DFT results

We ran PBEsol on trigonal CsO8P2Sb (P-3, #147) (-1.6% uniaxial strain along [0001]) and found that its avg. transverse strain εT is 0.281 %.